First-principles data

We ran r²SCAN shifted to the HSE06 gap on Zr₃Cu₂Na₂S₈ (C2/m, no. 12) and found that its refractive index at 589 nm (at 11° from a) is 2.80, its refractive index at 589 nm (along b) is 3.10 and its refractive index at 589 nm (at 32° from c) is 3.36.